Computed values

1. ReAl12 [Im-3]: DFT-r2SCAN reflectance (450 nm) 68 %, reflectance (550 nm) 70 %, reflectance (633 nm) 71 %, reflectance (650 nm) 71 %
2. cubic CuCoZrSc [F4̄3m]: DFT-r2SCAN reflectance (450 nm) 38 %, reflectance (550 nm) 47 %, reflectance (633 nm) 56 %, reflectance (650 nm) 56 %
3. orthorhombic RhPt₂MgO₆ [Cmmm]: DFT-r2SCAN reflectance (450 nm) 37 %, reflectance (550 nm) 29 %, reflectance (633 nm) 29 %, reflectance (650 nm) 28 %
4. Zr4Cu2S [C2/m]: DFT-r2SCAN reflectance (450 nm) 42 %, reflectance (550 nm) 49 %, reflectance (633 nm) 54 %, reflectance (650 nm) 55 %